Simulation summary

The (V_Al–O_N) defect complex in AlN (charge 0, spin 1, about Cs symmetry, nucleus: Al with 4 N at 1.87 to 1.89 Å, 1.87 Å from the atom with the most spin, mean of 2 alike, the higher in isotropic coupling's size of 2 such) was studied in r²SCAN on HSE06 geometries (remark: the isotropic part lacks core polarization), where its isotropic ²⁷Al HFCC equals -13.8 MHz and its ²⁷Al dipolar hyperfine coupling b (A∥ = a_iso + 2b) equals 0.51 MHz.

The (V_Al–C_Al) defect complex in sapphire (Al₂O₃) (charge 0, spin 1, about C1 symmetry, nucleus: Al with 6 O at 1.89 to 1.95 Å, part of the defect, 3.71 Å from the atom with the most spin) was studied in DD-PBE0 on HSE06 geometries (remark: the ground state is unsure; the isotropic part lacks core polarization), where its isotropic ²⁷Al HFCC equals -0.15 MHz and its ²⁷Al dipolar hyperfine coupling b (A∥ = a_iso + 2b) equals 0.23 MHz.

Al on Hf's site next to N on O's site in monoclinic HfO2 (space group P21/c) (charge -1, spin 1/2, on the O site with 3 Hf at a mean 2.08 Å, about C1 symmetry, nucleus: Al with 5 O at 1.85 to 2.12 Å and 1 N at 1.99 Å, part of the defect, 1.99 Å from the atom with the most spin) was studied in PBEsol on HSE06 geometries (remark: this charge is never the stable one; the isotropic part lacks core polarization), where its isotropic ²⁷Al HFCC equals -33.0 MHz and its ²⁷Al dipolar hyperfine coupling b (A∥ = a_iso + 2b) equals 0.67 MHz.

Within PBEsol on HSE06 geometries, the (Niᵢ–Al_Si) defect complex in Si (charge 0, spin 1/2, about Cs symmetry, nucleus: Al with 1 Ni at 2.36 Å and 4 Si at 2.39 to 2.56 Å, part of the defect, 2.36 Å from the atom with the most spin) (remark: the isotropic part lacks core polarization) is found to have an isotropic ²⁷Al HFCC of 7.86 MHz and a ²⁷Al dipolar hyperfine coupling b (A∥ = a_iso + 2b) of 9.94 MHz.